DFT results

clean β-Si3N4(0001) slab, F atom (in C2F2; bonded to C; F-C 1.35 Å) of reacted hexafluorobutadiene (split into C2F3 (on N and Si), C2F2 (on N and Si) and F (on Si)), coverage = 0.67/nm2; HSE06 ΔSCF on r²SCAN+rVV10 geometries (remark: its lab check passed, but had no case like this; the surface is metastable, as it has a lower form; other products may be lower); F 1s core-level binding energy (CLBE, from the surface's pre-adsorption vacuum level, aligned to one measured peak): 692.00 eV